When the reaction H* + H* → H2(g) (recombinative desorption) at the two atoms of one dimer (Ge-H and Ge-H) on Si$_{0.75}$Ge$_{0.25}$(001)-2×1 with H surface coverage, in-plane lattice constant fixed to that of Si (ε = −1.0%) (slab model with a 2.36 nm² lateral cell) is calculated with r²SCAN+rVV10 (remark: this method missed its lab check on barriers; one random arrangement of the alloy), the reaction barrier is 2.27 eV and the reverse activation energy from the adsorbed products is 0.83 eV.
When the reaction C5H13O2Si* → C3H7* + C2H6O2Si* at a full inhibitor layer of trimethoxy(propyl)silane (bound by Si(nPr)(OMe)3 → SiC5H13O2* + CH2O* + ½ H2; 2.0 per nm²) on clean Mo(110) (1.54 nm² of surface per supercell) is calculated with rev-vdW-DF2//r²SCAN+rVV10 (remark: r2SCAN+rVV10 missed its lab check on layers' densities and losses; a higher saddle may lie on the way), the activation energy barrier is 0.86 eV.
We ran HSE06-D3(BJ)//r²SCAN+rVV10 with a CCSD(T) cluster correction on the etch step (*Si)SiF3 + HF(g) + HF(g) → *SiH + HF(g) + SiF4(g) (HF breaking the last Si-Si back bond, with a second HF as the proton's relay; once the site has reacted with 2 HF) on H-covered Si(110) with one adatom bound to each topmost Si (simulation box with 1.25 nm² in-plane area) (remark: r2SCAN+rVV10 missed its lab check on barriers) and found that its activation energy from the adsorbed state is 2.16 eV and its relative TS energy (separated reactants = 0) is 1.64 eV.
We ran HSE06-D3(BJ)//r²SCAN+rVV10 with a ωB97M-V cluster correction on the etch step (*O)3SiF + H2O(g) + H2O(g) → (*O)2SiF(OH) + *OH + H2O(g) (H2O breaking the Si-O back bond, with a second H2O as the proton's relay) on amorphous SiO2 with 4.1 OH per nm² (at the Si that starts bonded to F at 1.58, O at 1.60, O at 1.61 and O at 1.63 Å, whose 1.61 Å bond breaks, 1.45 nm² cell) (remark: r2SCAN+rVV10 missed its lab check on barriers; a higher saddle may lie on the way; one patch of a glass that a learned potential made; one site of one small amorphous model; other bonds change too; the reference surface relaxed to a lower form; the surface is metastable, as it has a lower form) and found that its activation energy from the adsorbed state is 0.95 eV, its relative TS energy (separated reactants = 0) is -0.18 eV and its reverse activation energy relative to the adsorbed products is 1.61 eV.
We ran r²SCAN+rVV10 on the reaction N-SiCl3* + H → N-SiCl2* + HCl (ligand's removal by a hydrogen atom; following N-H* + SiCl4 → N-SiCl3* + HCl; the grafted Si is bonded to one NH of the surface) on β-Si$_{3}$N$_{4}$ (0001) surface with NH$_{2}$ and NH densities of 6.0 and 6.0 nm⁻², respectively (slab model with a 1.50 nm² lateral cell) (remark: not checked against measurements; a lower path may exist) and found that its activation energy from the adsorbed state is 0.59 eV, its saddle-point energy relative to the separated reactants is 0.48 eV, its reverse activation energy from the adsorbed products is 0.41 eV and its energetic span δE, max(E$_{j}$ − E$_{i}$) with state j after state i, desorption included is 0.59 eV.
When the reaction In-O + H2O → In-OH + H-O of one molecule with one In-O bond in amorphous InGaZnO4 (at one 2.19 Å bond picked as typical, with the attacked In bonded to 6 O, and the leaving O to 4 In at angles of 108°, 112° and 139° to the bond) is calculated with PBE0-D3(BJ) on r²SCAN+rVV10 geometries (remark: barely checked against measurements; a learned potential made the glass; other bonds change too; probably about 0.2 eV too low, to judge by coupled cluster on molecules; the search is unsure in glasses with a metal; includes the molecule's move from another atom, where it may react more easily; the attacked bond doesn't fully break), the E$_{act}$ with respect to the molecule's most favorable state next to the bond is 0.91 eV.
We ran rev-vdW-DF2//r²SCAN+rVV10 on the reaction C5H7O2* + H2O → Hacac + OH* at a full inhibitor layer of acetylacetone (enol) (bound by Hacac + OH* → C5H7O2* + H2O; 3.0 per nm²) on hydroxylated monoclinic ZrO$_{2}$(-111) with 4.5 bridging OH nm⁻² (1.33 nm² of surface per supercell) (remark: r2SCAN+rVV10 missed its lab check on layers' densities and losses) and found that its activation barrier from the adsorbed state is 1.43 eV, its E$_{TS}$ − E(separated reactants) is 0.70 eV and its net reaction energy with reactants and products at infinite separation is 0.74 eV.
We ran RPBE//r²SCAN+rVV10 on the reaction Mg (adatom) + Ga (top layer) → Mg (top layer) + Ga (adatom) (an adatom's exchange into the top layer) on adsorbate-free GaN(10-10) (slab model with a 1.32 nm² lateral cell) (remark: not checked against measurements) and found that its reaction barrier is 0.66 eV and its reverse reaction barrier is 1.70 eV.
When the ligand transfer F* + SiCl2(CH3)2 → Cl* + SiFCl(CH3)2, which hands Cl to a top Hf atom (originally bonded to 5 F and 1 O) on amorphous HfO2 with 6.7 F per nm² (1.19 nm² cell) is calculated with rev-vdW-DF2//r²SCAN+rVV10 (remark: r2SCAN+rVV10 missed its lab check on barriers; a higher saddle may lie on the way; one patch of a glass that a learned potential made; the barrier may be largely the molecule's release from another site; the surface is metastable, as it has a lower form), the activation energy from the adsorbed state is 1.07 eV, the transition-state energy vs. reactants at infinite separation is 0.26 eV, the reverse activation energy from the adsorbed products is 0.83 eV and the highest overall barrier between any state and a later state, with the desorption step counted is 1.07 eV.
We ran RPBE//r²SCAN+rVV10 on the reaction TaCl5 → TaCl4* + Cl* (dissociative adsorption) on clean Ru(0001) (slab model with a 1.01 nm² lateral cell) (remark: r2SCAN+rVV10 missed its lab check on barriers) and found that its activation energy from the adsorbed state is 0.13 eV, its saddle-point energy relative to the separated reactants is -1.12 eV, its reverse reaction barrier is -0.03 eV and its overall kinetic barrier (largest cumulative energy climb between any state and a later one) is 0.16 eV.
When the reaction O-H* + Si(nPr)(OMe)3 → O-Si(nPr)(OMe)2* + MeOH (Si(nPr)(OMe)3 = trimethoxy(propyl)silane) on non-crystalline Ta$_{2}$O$_{5}$ with 4.7 surface OH groups per square nanometer (1.27 nm² of surface per supercell) is calculated with HSE06-D3(BJ)//r²SCAN+rVV10 (remark: r2SCAN+rVV10 missed its lab check on barriers; one patch of a glass that a learned potential made; the saddle may be that of another motion; the slab has a lower form), the activation barrier from the adsorbed state is 1.18 eV and the E$_{TS}$ − E(separated reactants) is -0.52 eV.
When the reaction CH3* + H* → CH4(g) (recombinative desorption) at two bonded surface atoms (Si-CH3 and Ge-H) on otherwise hydrogen-covered silicon (110) surface (slab model with a 1.25 nm² lateral cell) is calculated with RPBE//r²SCAN+rVV10 (remark: r2SCAN+rVV10 missed its lab check on barriers; a higher saddle may lie on the way), the reaction barrier is 2.45 eV and the reverse activation energy from the adsorbed products is 1.51 eV.
When the reaction RuO4 → RuO4* (between the inhibitors) at a full inhibitor layer of benzotriazole (bound by benzotriazole → C6H4N3* + ½ H2; 4.7 per nm²) on clean Cu(111) (1.48 nm² of surface per supercell) is calculated with rev-vdW-DF2//r²SCAN+rVV10 (remark: not checked against measurements; the adsorbed precursor is ionized, so this holds only at about one per cell; the inhibitors move aside, over an unknown barrier; the top may be a constrained point on the way into the layer), the activation barrier from the adsorbed state is 1.65 eV.
We ran optB88-vdW//r²SCAN+rVV10 on the reaction Ru(tmm)(CO)3 → C7H5O3Ru* + H* (by C-H scission; Ru(tmm)(CO)3 = tricarbonyl(trimethylenemethane)ruthenium) on clean Ir(111) (1.02 nm² of surface per supercell) (remark: r2SCAN+rVV10 missed its lab check on barriers; the adsorbed molecule has a nearly broken bond) and found that its activation barrier from the adsorbed state is 0.86 eV.
When the ligand transfer F* + AlCl(CH3)2 → CH3* + AlFCl(CH3), which hands CH3 to a top La atom (originally bonded to 9 F) on LaF$_{3}$ surface with (0001) orientation (periodic surface cell, 1.33 nm² in area) is calculated with HSE06-D3(BJ)//r²SCAN+rVV10 (remark: r2SCAN+rVV10 missed its lab check on barriers; a higher saddle may lie on the way; a lower path may exist), the activation energy from the adsorbed state is 2.25 eV, the transition-state energy vs. reactants at infinite separation is 0.24 eV, the reverse barrier from an intermediate is 0.29 eV and the highest overall barrier between any state and a later state, with the desorption step counted is 3.03 eV.
We ran PBE0-D3(BJ) on r²SCAN+rVV10 geometries on the reaction Si-O + H2 → Si-H + H-O of one molecule with one Si-O bond in HfSiO$_{4}$ in the amorphous state (for the bond that gave the lowest TS in the search) (remark: barely checked against measurements; a learned potential made the glass; probably about 0.2 eV too low, to judge by coupled cluster on molecules; the search is unsure in glasses with a metal; the attacked bond doesn't fully break) and found that its E$_{act}$ with respect to the molecule's most favorable state next to the bond is 1.27 eV.
We ran RPBE//r²SCAN+rVV10 on the reaction BH3(g) + H* → BH2* + H2(g) (exchange with a surface group; the two bonds swap partners) at a surface Si atom on Si(001)-(2×1):H with a single C atom directly beneath the reaction site (slab model with a 2.36 nm² lateral cell) (remark: not checked against measurements; a barrierless path may exist; a higher saddle may lie on the way; the saddle covers only a later part of the step; the saddle may be that of another motion) and found that its energy barrier measured from the start of the path is 0.33 eV, its saddle-point energy relative to the separated reactants is 0.17 eV and its reverse activation energy from the adsorbed products is 0.17 eV.
When the reaction MoOCl4 → MoOCl3* + Cl* on pristine TiN(100) (1.16 nm² of surface per supercell) is calculated with r²SCAN+rVV10 (remark: this method missed its lab check on barriers; other bonds change too; the adsorbed molecule has a nearly broken bond), the activation barrier from the adsorbed state is 0.66 eV.
When the reaction O-InMe2* + H2O → O-InMe(OH)* + CH4 (co-reactant's ligand exchange; following O-H* + InMe3 → O-InMe2* + CH4; the grafted In is bonded to one O and one OH of the surface) on hydroxylated bixbyite In2O3(111), with 3.4 bridging OH per nm² (1.78 nm² cell) is calculated with RPBE//r²SCAN+rVV10 (remark: r2SCAN+rVV10 missed its lab check on barriers; a higher saddle may lie on the way; the barrier may be largely the molecule's release from another site), the activation energy from the adsorbed state is 1.31 eV, the saddle-point energy relative to the separated reactants is 0.83 eV and the reverse activation energy from the adsorbed products is 1.69 eV.
We ran RPBE//r²SCAN+rVV10 on the reaction SiMe3(NMe2) → SiMe3* + NMe2* (SiMe3(NMe2) = (dimethylamino)trimethylsilane) on bare WC(0001), ending in W (0.88 nm² of surface per supercell) (remark: r2SCAN+rVV10 missed its lab check on barriers; a higher saddle may lie on the way; a lower, reacted state exists; an unconfirmed saddle) and found that its activation barrier from the adsorbed state is 0.94 eV.
We ran ωB97M-V//r²SCAN+rVV10 on the ligand transfer F* + SiCl3(CH3) → Cl* + SiFCl2(CH3), which hands Cl to a top Al atom (originally bonded to 2 O and 2 F) on amorphous Al$_{2}$O$_{3}$ with 7.2×10¹⁴ F atoms/cm² (periodic surface cell, 1.11 nm² in area) (remark: r2SCAN+rVV10 missed its lab check on barriers; one patch of a glass that a learned potential made; the barrier may be largely the molecule's release from another site; the surface is metastable, as it has a lower form) and found that its activation energy from the adsorbed state is 0.72 eV, its transition-state energy vs. reactants at infinite separation is -0.01 eV, its reverse activation energy from the adsorbed products is 0.78 eV and its highest overall barrier between any state and a later state, with the desorption step counted is 0.72 eV.
We ran RPBE//r²SCAN+rVV10 on the reaction O-H* + MgCp2 → O-Mg(C5H5)* + CpH (first ligand exchange) on hydroxylated MgO(111) (bridging OH coverage 13.1 nm⁻²) (slab model with a 0.91 nm² lateral cell) (remark: r2SCAN+rVV10 missed its lab check on barriers; a higher saddle may lie on the way; crowded by its periodic images) and found that its activation energy from the adsorbed state is 0.77 eV, its saddle-point energy relative to the separated reactants is 1.00 eV, its reverse activation energy from the adsorbed products is 1.12 eV and its energetic span δE, max(E$_{j}$ − E$_{i}$) with state j after state i, desorption included is 1.00 eV.